rhombohedral In3Au2Sb [R3m, #160]
functional: r²SCAN
calculated energy gap: 0.00 eV

tetragonal In4AuNi [P4/mmm, #123]
functional: GGA-PBEsol
volume per atom: 21.1 Å³/atom

hexagonal MoNb4C2N3 [P-6m2, #187]
functional: HSE
calculated energy gap: 0.00 eV

tetragonal IrSr2H5 [I4mm, #107], +3.6% strain along [001], no Poisson relaxation
functional: r²SCAN
lowest zone-center optical phonon frequency (negative if imaginary): 108.3 1/cm

tetragonal FeMnSe2 [P-4m2, #115]
functional: vdW-DF-cx
volume per atom: 17.7 Å³/atom

Mg4ZnCd3In4 [P-43m]
functional: LDA
N(E) within ~0.4 eV of EF: 0.352 states/eV per atom

rhombohedral tin diselenide [R-3m, #166]
functional: AFQMC
cohesion energy: 3.297 eV per atom
expt.: SnSe2 (P-3m1): cohesive energy 3.03 eV per atom (heats of formation)

trigonal VTi5C3 [P31m, #157]
functional: r²SCAN
theoretical density: 4.710 g/cm3
⟨dNN⟩: 2.071 angstrom
unit-cell edge length a: 5.244 angstrom
lattice parameter c: 4.830 angstrom
⟨dNN⟩ (V site, 3-fold coordination): 2.030 angstrom

tetragonal Cd5SeTe4 [I-4, #82]
functional: GGA-PBEsol
electron effective mass m*: 0.05 m_e

cubic cadmium selenide [F-43m, #216], -2% equibiaxial strain in (110)
functional: bond-order (force field)
strain energy: 6.267 meV per atom
direction-averaged in-plane stress σip (positive for tension): -1.872 GPa

SrZn3Si [I4mm]
functional: HISS
remark: doubtful
N(E) within ~0.2 eV of EF: 0.231 states/eV per atom

BiInS3 [R-3]
functional: r2SCAN+D3(BJ)
remark: doubtful: it includes the strain energy of another functional's geometry
ΔHf: -0.64 eV per atom

orthorhombic In3Al2As2Bi3 [Imm2, #44], with the lattice vectors of In3Al2As2Sb3
functional: HSE
calculated energy gap: 0.00 eV

Mg3GaC [Pm-3m]
functional: vdW-DF2
N(E) within ~0.2 eV of EF: 0.361 states/eV per atom

cubic Ni4PdW [F-43m, #216]
functional: PET-OMat-S (machine-learned potential)
incompressibility: 227 GPa

monoclinic FeV2NbTi2 [C2/m, #12], -3% equibiaxial strain in (100)
functional: HSE
lowest zone-center optical phonon frequency (negative if imaginary): 121.5 1/cm

Sc4SiSe3 [I4/mmm], -2% uniaxial strain along [100]
functional: HSE
calculated energy gap: 0.00 eV

rhombohedral Cd5S2Se2Te [R3m, #160]
functional: LDA
volume per atom: 27.4 Å³/atom

PtPd2 [P-3m1], +2% biaxial strain in the (0001) plane
functional: EAM (force field)
volume per atom: 15.0 Å³/atom

LaCuO3 [R-3c], +1.2% uniaxial strain along [11-20]
functional: OFR2
calculated energy gap: 0.00 eV

rhombohedral La2BCl [R-3m, #166]
functional: MACE-MPA-0 (machine-learned potential)
remark: without LO-TO splitting
highest phonon wavenumber at q = 0 (without LO–TO splitting): 301 1/cm

orthorhombic GaZn2Cu [Pmm2, #25]
functional: r²SCAN
intrinsic resistivity at 300 K: 8.5 micro-ohm cm

orthorhombic Pt4VMnHf2 [Cmmm, #65]
functional: PET-OMat-S (machine-learned potential)
incompressibility: 146 GPa

tetragonal GeTiN2O [I4mm, #107]
functional: r2SCAN0+SOC
calculated min. direct gap: 3.277 eV